Calculated properties

Q: What does HISS give for Ni$_3$Sb (space group I4/mmm, #139)?
A: The density of electronic states g(E) within roughly 0.2 eV on either side of the Fermi level is 0.265 states/eV per atom.